Computed values

Calculations on rhombohedral NbLiCl₆ in R3̄ with vdW-DF-cx yield a lowest optical phonon frequency at Γ (imaginary shown as negative) of 92.09 cm^-1.
Calculations on MgB2GeO6 in R-3 with DD-RSH-CAM yield a calculated energy band gap of 9.0 eV.
With PET-OMat-S (machine-learned potential), we obtain for orthorhombic CoFeB₂ in Amm2 a V/N of 8 Å³ per atom.
Calculations on TlAt in Fm-3m with HSE06 yield an average electron effective mass of 0.26 mₑ.